First-principles data

Within DFT-PBEsol, triclinic Co3RhAg2Cu2 in P1 is found to have a magnetic moment of 0.70 μB per atom.
the monoclinic Fe2Ni (100) surface in C2/m (18.4 Å slab) was studied in DFT-PBEsol, where its magnetic moment equals 1.86 μB per atom.
the rhombohedral AgCrS2 (11-20) surface in R3m (7.1 Å slab) was studied in DFT (LDA), where its magnetic moment equals 0.75 μB per atom.
Within DFT-PBE, the cubic Co2FeSi (110) surface in Fm-3m (4.0 Å slab) is found to have a magnetic moment of 1.27 μB per atom.
the L12 Fe3Pt (111) surface (6.4 Å slab) was studied in DFT-PBEsol, where its magnetic moment equals 2.21 μB per atom.
Co3AlFe2 in P-3m1 was studied in DFT (LDA), where its magnetic moment equals 1.64 μB per atom.
the orthorhombic FePtNi2 (110) surface in Pmmm (8.4 Å slab) was studied in LDA (VWN), where its magnetic moment equals 1.11 μB per atom.
D03 Fe3Ga in Fm-3m was studied in DFT-r2SCAN, where its magnetic moment equals 1.81 μB per atom.
Within DFT-PBE, the hexagonal CoCu (11-20) surface in P-6m2 (6.1 Å slab) is found to have a magnetic moment of 0.88 μB per atom.
tetragonal VF2 in P4_2/mnm was studied in PBE+U, where its magnetic moment equals 1.00 μB per atom.
the orthorhombic Fe2PtPd (110) surface in Pmmm (6.5 Å slab) was studied in DFT-PBEsol, where its magnetic moment equals 1.70 μB per atom.
Within DFT-PBEsol, orthorhombic RhCo3Ni in Imm2 is found to have a magnetic moment of 1.25 μB per atom.